Calculated properties

| Compound | Case | Functional | Remark | Result |
|---|---|---|---|---|
| (111) face of bare aluminum | ordered monolayer of the amine C18H39N (R-NH2 → RNH2*, R = octadecyl), grafting density 3.63 molecules/nm², 1 per simulation cell | rev-vdW-DF2 | - | number of gauche bonds in the tails 0 per cell; mean number of bonds to the surface 1 per molecule; bond length from the molecule's N to the surface's Al 2.14 Å |
| β-Si3N4(0001) with 6.0 OH and 6.0 NH per nm² | band of the torsion of CH3 bonded to N (mixed with the skeletal bend at Hf bonded to three N and O; 3 modes per cell) at the reacting site after the step O-H* + Hf(NMe2)4 → O-Hf(NMe2)3* + HNMe2, 1.5 nm² cell | DFT-PBEsol | not checked against measurements; the product may have lower forms; less sure, as it couples to atoms that were held | infrared intensity (per cell, field normal to the surface) 18 km/mol |